{"compound": "Ca3La5", "space_group": "P4/mmm, no. 123", "method": "DFT-PBEsol", "density of states within about 0.4 eV of the Fermi energy [states/eV per atom]": 1.468}
{"compound": "Co7Cu", "space_group": "R-3m, no. 166", "method": "DFT (r2SCAN)", "density of states within about 0.4 eV of the Fermi energy [states/eV per atom]": 0.725, "spin polarisation in the vicinity of the Fermi level [%]": -64.46, "largest atomic spin magnetic moment [μ_B]": 1.914}
{"compound": "Co3CuAu4In4", "space_group": "P2/m", "method": "DFT (r2SCAN)", "average volume per atom [Å3/atom]": 19.0}
{"compound": "InGa2Te3", "space_group": "C2/m, no. 12", "method": "rev-vdW-DF2", "enthalpy of formation [eV/atom]": -0.30}
{"compound": "Sr2Cu(010) surface", "space_group": "Pnma, no. 62", "system": "4.3 Å thick", "method": "HISS", "density of states within about 0.2 eV of the Fermi energy [states/eV per atom]": 0.651}
{"compound": "Zr5Ta3Rh", "space_group": "Imm2, no. 44", "method": "DFT (r2SCAN)", "density of states within about 0.4 eV of the Fermi energy [states/eV per atom]": 1.226, "ΔE_mix vs. I4/mmm Zr8Rh and I4/mmm Ta8Rh [meV per atom]": 111.5}
{"compound": "K3NaFe2O8", "space_group": "P-3m1, no. 164", "system": "manganese atom occupying an iron lattice site, 1 in every 4 substituted", "method": "MVS", "theoretical widest band gap in the vicinity of the Fermi level [eV]": 0.928, "theoretical HOMO-LUMO energy gap ΔEHL [eV]": 0.000}
{"compound": "RuRhCoAl(11-20) surface", "space_group": "P3m1, no. 156", "system": "5.4 Å thick", "method": "DFT (r2SCAN)", "avg. NN distance rNN [angstrom]": 2.447, "distance between the top and bottom atomic planes of the slab [angstrom]": 4.293, "shortest nearest-neighbor distance [angstrom]": 2.375}
{"compound": "Ga4Al2AsSb5", "space_group": "P1", "method": "CAM-B3LYP+SOC", "theoretical widest band gap in the vicinity of the Fermi level [eV]": 2.530, "theoretical HOMO-LUMO energy gap ΔEHL [eV]": 2.530}
{"compound": "Mn2Fe4PdNi5", "space_group": "P2/m, no. 10", "system": "neutral nickel monovacancy (next to 6 Fe, 2 Mn, 3 Ni and 1 Pd), pure-element reservoirs, 24-atom supercell", "method": "DFT (r2SCAN)", "remark": "doubtful: it relaxed to a cell whose proportions differ from the given one's by over 8%", "E_f [eV]": 1.82}
{"compound": "Ga2Al2PAs3", "space_group": "Fmm2, no. 42", "method": "r²SCAN+rVV10", "theoretical widest band gap in the vicinity of the Fermi level [eV]": 1.621, "theoretical HOMO-LUMO energy gap ΔEHL [eV]": 1.621}
{"compound": "BaAu2VSe4", "space_group": "I222", "method": "hybrid DFT (HSE06)", "largest atomic spin magnetic moment [μ_B]": 1.219}
{"compound": "PdAuSnSb(11-20) surface", "space_group": "P3m1, no. 156", "system": "4.2 Å thick", "method": "r²SCAN+SOC", "density of states within about 0.2 eV of the Fermi energy [states/eV per atom]": 0.479}
{"compound": "Mg2ScZn", "space_group": "F-43m, no. 216", "system": "neutral magnesium monovacancy (next to 4 Mg and 4 Zn), 32-atom host supercell", "method": "mTASK", "density of states within about 0.4 eV of the Fermi energy [states/eV per atom]": 0.333}
{"compound": "Fr2NaLiTe2", "space_group": "P-4m2, no. 115", "method": "DFT (r2SCAN)", "average volume per atom [Å3/atom]": 39.5}
{"compound": "Ru2AuAl3", "space_group": "P4/mmm, no. 123", "method": "hybrid DFT (HSE06)", "remark": "doubtful: it includes the strain energy of another functional's geometry", "enthalpy of formation [eV/atom]": -0.81}
{"compound": "TaVPd6", "space_group": "P4/mmm", "system": "Hf substituting for Ta, 1 in 4", "method": "DFT (r2SCAN)", "unit cell dimension a [angstrom]": 5.546, "unit-cell edge length c [angstrom]": 3.918, "doped-site bond distance d_avg, averaged over the 12 nearest neighbours [angstrom]": 2.801, "atomic volume change ΔΩ/Ω0 [%]": 0.215}
{"compound": "La2Pt8NiPd", "space_group": "P-6m2, no. 187", "method": "hybrid DFT (HSE06)", "bulk modulus [GPa]": 184}
{"compound": "KIn5S8", "space_group": "C2/m, no. 12", "system": "neutral indium monovacancy (site 3 of 3), 28-atom host supercell", "method": "hybrid DFT (HSE06)", "remark": "doubtful: the cell, or its vacuum, may be too small for this result", "theoretical widest band gap in the vicinity of the Fermi level [eV]": 1.379, "theoretical HOMO-LUMO energy gap ΔEHL [eV]": 0.780, "largest atomic spin magnetic moment [μ_B]": 0.304}
{"compound": "Ca2Pd2Au3(001) surface", "space_group": "C2/m, no. 12", "system": "6.4 Å thick", "method": "HISS", "work function [eV]": 4.27}
{"compound": "MgSiPAs(010) surface", "space_group": "Cc, no. 9", "system": "16.5 Å thick", "method": "hybrid DFT (HSE06)", "electron affinity (EA) [eV]": 4.09}
{"compound": "3R delafossite YCuO2", "system": "tin atom occupying an yttrium lattice site, 1 in every 7 substituted", "method": "OFR2", "cell spin magnetic moment [μ_B]": 1, "largest atomic spin magnetic moment [μ_B]": 0.309}
{"compound": "lithium azide", "space_group": "C2/m, no. 12", "method": "DFT-PBEsol", "effective mass of electrons [mₑ]": 1.38}
{"compound": "Pt4S3Se5", "space_group": "Cm", "system": "sheet, 2 layers", "method": "HISS", "theoretical direct band gap [eV]": 1.800}
{"compound": "Pt2AuAg3(0001) surface", "space_group": "P-3m1, no. 164", "system": "7.1 Å thick", "method": "DFT (r2SCAN)", "density of states within about 0.2 eV of the Fermi energy [states/eV per atom]": 0.404}
{"compound": "LiNbO3-type ZnGeO3", "space_group": "R3c", "system": "As substituting for Ge, 1 in 8", "method": "DFT (r2SCAN)", "ΔE_sub [eV]": 3.02}
{"compound": "SrZnSn2", "space_group": "P21/m, no. 11", "system": "gallium atom occupying a zinc lattice site, dopant: Ga, 25%", "method": "DFT (r2SCAN)", "unit cell dimension a [angstrom]": 5.087, "b lattice parameter [angstrom]": 4.557, "unit-cell edge length c [angstrom]": 9.900, "doped-site bond distance d_avg, averaged over the 5 nearest neighbours [angstrom]": 2.813, "atomic volume change ΔΩ/Ω0 [%]": 1.547}
{"compound": "TiNbPdZn(110) surface", "space_group": "P4mm, no. 99", "system": "4.0 Å thick", "method": "hybrid DFT (HSE06)", "work function [eV]": 4.03}
{"compound": "Ru4NiAl2Ge3", "space_group": "Cm, no. 8", "method": "DFT (r2SCAN)", "density ρ [g/cm³]": 9.256, "avg. NN distance rNN [angstrom]": 2.521, "unit cell dimension a [angstrom]": 12.62, "b lattice parameter [angstrom]": 4.193, "unit-cell edge length c [angstrom]": 5.198, "∠(a, c) of the conventional cell [deg]": 106.5}
{"compound": "FeSeO(010) surface", "space_group": "P21/c, no. 14", "system": "5.2 Å thick", "method": "DFT-PBEsol", "avg. NN distance rNN [angstrom]": 1.973, "distance between the top and bottom atomic planes of the slab [angstrom]": 4.756, "shortest nearest-neighbor distance [angstrom]": 1.831}
{"compound": "H6AlO4Br", "space_group": "C2/c", "system": "Cl substituting for Br, 1 in 4", "method": "DFT-PBEsol", "remark": "doubtful: the cell isn't fully relaxed", "ΔE_sub [eV]": -0.27}
{"compound": "Pd7Au", "space_group": "Fm-3m, no. 225", "method": "DFT (r2SCAN)", "unit cell dimension a [angstrom]": 7.874}